compound; symmetry; case; functional; result; measured
As₄Ga₃In₂Sb; Cm, No. 8; (010) surface, 6.3-Å-thick slab; revTPSS; E_vac − E_VBM 4.9 eV; -
stannous sulfide (SnS); Pnma, No. 62; (110) surface, 7.5-Å-thick slab; HSE06@PBE; E_vac − E_VBM 5.5 eV; SnS (Pnma): ionisation energy = 4.71 eV (single crystal, 300 K, XPS)
As₂GaIn; Cm, No. 8; -; r²SCAN; volume 26 A^3/atom; -
Ga3AlO6; R3; Zn substituting for Ga (site 1 of 3), 1 in 12; r²SCAN; "total spin magnetic moment of the cell 1 μB; maximum site-projected spin moment 0.122 μB"; -
H4MgCdO4; C2/m; -; PBE+D3(BJ); bulk modulus K 53 GPa; -
Ge₄SeSnTe₄; R3m, No. 160; (112̄0) surface, 6.3-Å-thick slab; GGA-PBEsol; conduction band minimum below the vacuum level 4.4 eV; -
CuKMnS₂; I4̄m2, No. 119; (100) surface, 3.9-Å-thick slab; GGA-PBEsol; specific surface energy 0.5 J/m^2; -
ScCoTeSe; P3m1; -; BLYP; "D(E) averaged from about 0.2 eV below to about 0.2 eV above E_F 0.806 states/eV per atom; Fermi velocity averaged over the Fermi surface 2.798 10⁵ m/s"; -